Calculated properties

At the PBEsol on HSE06 geometries level, a defect pair of C incorporated on the O sublattice and an O vacancy defect in polar orthorhombic hafnium oxide in Pca2₁ (charge +1, spin 1/2, on the O site with 4 Hf at a mean 2.18 Å and the O site with 4 Hf at a mean 2.18 Å, about C1 symmetry, nucleus: Hf with 6 O at 2.06 to 2.25 Å and 1 C at 2.32 Å, 2.32 Å from the atom with the most spin) (remark: this charge is never the stable one; the electron may be partly the host's own; the isotropic part lacks core polarization) shows a ¹⁷⁷Hf Fermi contact hyperfine interaction of 56.8 MHz and a ¹⁷⁷Hf dipolar HFC A_dip (A∥ = A_iso + 2A_dip) of 6.28 MHz.